Calculated properties

Q: What does r2SCAN give for La2MgZn3Ga4 (space group P-4m2)?
A: The modulus of elasticity in shear is 43.8 GPa, the Young's modulus of elasticity is 109 GPa, the lateral contraction ratio ν is 0.25, the ρ is 6.37 g/cm3, the bulk modulus −V(∂P/∂V) is 72.0 GPa and the A_U is 0.49.

Q: What does r2SCAN give for CoRh7 (space group Fm-3m)?
A: The modulus of elasticity in shear is 136 GPa, the Young's modulus of elasticity is 350 GPa, the lateral contraction ratio ν is 0.28, the ρ is 12 g/cm3, the bulk modulus −V(∂P/∂V) is 268 GPa and the A_U is 0.83.

Task: estimate the r2SCAN result for Pt2 Sc1 Zr2 (space group P4/mbm, No. 127).
Answer: modulus of elasticity in shear 43.9 GPa, Young's modulus of elasticity 120 GPa, lateral contraction ratio ν 0.37, ρ 10.3 g/cm3, bulk modulus −V(∂P/∂V) 149 GPa and A_U 0.38

Q: What does r²SCAN+rVV10 give for ordered AgIn₀.₅Ga₀.₅Se₂ (space group I4̄, No. 82)?
A: The modulus of elasticity in shear is 13.4 GPa, the Young's modulus of elasticity is 37.3 GPa, the lateral contraction ratio ν is 0.39, the ρ is 5.71 g/cm3, the bulk modulus −V(∂P/∂V) is 56.0 GPa and the A_U is 0.72.

Q: What does r2SCAN give for In4 Pd3 Pt1 (space group R3̄m, No. 166)?
A: The modulus of elasticity in shear is 32.2 GPa, the Young's modulus of elasticity is 89.7 GPa, the lateral contraction ratio ν is 0.39, the ρ is 11.5 g/cm3, the bulk modulus −V(∂P/∂V) is 139 GPa and the A_U is 2.3.

Q: What does r²SCAN+rVV10 give for BaLa5P6 (space group C2/m)?
A: The modulus of elasticity in shear is 33.6 GPa, the Young's modulus of elasticity is 86.8 GPa, the lateral contraction ratio ν is 0.29, the ρ is 4.91 g/cm3, the bulk modulus −V(∂P/∂V) is 69.4 GPa and the A_U is 0.79.

Task: estimate the r2SCAN result for Cu1 Mg30 O32 Sr1 (space group P4/mmm, No. 123).
Answer: modulus of elasticity in shear 120 GPa, Young's modulus of elasticity 288 GPa, lateral contraction ratio ν 0.20, ρ 3.77 g/cm3, bulk modulus −V(∂P/∂V) 162 GPa and A_U 0.24

Task: estimate the r2SCAN result for Cu2ZnSiSe3S (space group Cm).
Answer: modulus of elasticity in shear 33.0 GPa, Young's modulus of elasticity 86.4 GPa, lateral contraction ratio ν 0.31, ρ 5.02 g/cm3, bulk modulus −V(∂P/∂V) 75.6 GPa and A_U 0.74

Q: What does r2SCAN give for Pd3 Rh1 Ti8 (space group P4/mmm, No. 123)?
A: The modulus of elasticity in shear is 67.3 GPa, the Young's modulus of elasticity is 177 GPa, the lateral contraction ratio ν is 0.31, the ρ is 7.07 g/cm3, the bulk modulus −V(∂P/∂V) is 156 GPa and the A_U is 0.62.

Q: What does r2SCAN give for Cu2 O7 Sr4 (space group P2₁/c, No. 14)?
A: The modulus of elasticity in shear is 60.6 GPa, the Young's modulus of elasticity is 153 GPa, the lateral contraction ratio ν is 0.26, the ρ is 5.45 g/cm3, the bulk modulus −V(∂P/∂V) is 105 GPa and the A_U is 0.20.

Task: estimate the r2SCAN result for Au3 Ca2 In4 (space group Pnma, No. 62).
Answer: modulus of elasticity in shear 22.2 GPa, Young's modulus of elasticity 59.9 GPa, lateral contraction ratio ν 0.35, ρ 8.90 g/cm3, bulk modulus −V(∂P/∂V) 67.5 GPa and A_U 0.40

Task: estimate the r2SCAN result for ordered Ta₀.₆₂₅Nb₀.₃₇₅ (space group P4/mmm, No. 123).
Answer: modulus of elasticity in shear 52.4 GPa, Young's modulus of elasticity 144 GPa, lateral contraction ratio ν 0.38, ρ 13.6 g/cm3, bulk modulus −V(∂P/∂V) 192 GPa and A_U 0.02